First-principles data

compound	space group	case	functional	remark	ΔEf [eV atom⁻¹]	experiment
Cs2AuAlI6	P4/mmm	-	PET-OMat-S (machine-learned potential)	-	-0.9	-
AuGaS2	C2/m	-	PET-MAD-S 1.6 (machine-learned potential)	-	-0.3	-
KLaTi2O6	I-42m	-	MACE-MPA-0+D3(BJ) (machine-learned potential)	-	-3.2	-
InSc2N3	Immm	-	PBE	doubtful: it includes the strain energy of another functional's geometry	-1.1	-
Ta2TiSi6	C222	-	PBE	-	-0.5	-
TeSe5	C2	C2 order with 17% unlike pairs	PBE+D3(BJ)	-	0.0	-
CoAuGa3	P3m1	-	LDA	-	-0.3	-
KIrMnAs2	I-4m2	-	PET-OMat-S (machine-learned potential)	-	-0.4	-
SiSn	Pm-3m	-	SCAN	doubtful: it includes the strain energy of another functional's geometry	0.7	-
Cs2SnZnBr6	I4/m	-	PBE+D3	doubtful: it includes the strain energy of another functional's geometry	-1.5	-
Hg6SSe5	R3	-	PBEsol	-	-0.2	-
InNiSb2	P-4m2	-	rSCAN	doubtful: it includes the strain energy of another functional's geometry	0.0	-
cubic antiperovskite Cu3AgN	-	-	rVV10	doubtful: it includes the strain energy of another functional's geometry	0.3	-
HfZr2N3	P-6m2	-	AM05	doubtful: it includes the strain energy of another functional's geometry	-2.0	-
Tm2Ho2HfNi15	P4/mmm	-	PBE	-	-0.3	-
β-NiZn	Pm-3m	-	PET-OMat-S (machine-learned potential)	-	-0.2	-
Au4NCl	I-4m2	-	LDA	doubtful: it includes the strain energy of another functional's geometry	0.5	-
HfCl	R-3m	-	LDA	doubtful: it includes the strain energy of another functional's geometry	-1.5	-
W7Nb	P-4m2	-	PET-MAD-S 1.6 (machine-learned potential)	-	0.1	-
ZrMoS4	Cm	-	PET-MAD-S 1.6 (machine-learned potential)	doubtful: it includes the strain energy of another functional's geometry	-1.2	-
LaAlO3	P3m1	-	PBEsol	-	-2.8	LaAlO3 (perovskite, R-3c): formation enthalpy -1801.6 kJ/mol (298 K)
HfZrSnTe6	P3m1	-	PBE+D3(BJ)	-	-0.6	-
CuFePt2F12	P-1	-	AM05	doubtful: it includes the strain energy of another functional's geometry	-1.6	-
Mn2AlAs	P21	-	PET-OMat-S (machine-learned potential)	-	-0.2	-
Tb2Zr2Co3P8	P-4m2	-	PBE	-	-1.0	-
MnPt2Al	Fm-3m	-	PBE	-	-0.7	-
Ga4Sb3Bi	Amm2	-	PBE+D3(BJ)	doubtful: it includes the strain energy of another functional's geometry	0.0	-
FePtSi4	R-3m	-	r²SCAN	-	-0.3	-
FeHf2NbO8	Cmm2	-	PBEsol	-	-2.8	-
AuCu5Sn6	C2/m	-	SevenNet-l3i5 (machine-learned potential)	-	0.0	-
PdPtSbAs	P3m1	-	PET-OMAD-S (machine-learned potential)	-	-0.3	-
vacancy-ordered double perovskite Rb2SeBr6	-	-	SevenNet-0 (machine-learned potential)	-	-1.1	-